Calculations on CH2ClF (P21) with rev-vdW-DF2 yield a lattice energy of 37.4 kJ/mol.